Simulation summary

low quartz (SiO2), (Ga_Si + Cu_i) complex, charge +1, spin 1/2, about C1 symmetry, nucleus: O with 2 Si at 1.63 to 1.66 Å and 1 Cu at 2.37 Å, 2.37 Å from the atom with the most spin by HSE06 → principal component of A(¹⁷O) with the smallest absolute value -6.85 MHz, ¹⁷O principal hyperfine coupling constant (middle by magnitude) -6.93 MHz, ¹⁷O A-tensor eigenvalue of largest magnitude -18.5 MHz, core correction A1c to the ¹⁷O Fermi-contact hyperfine coupling 2.59 MHz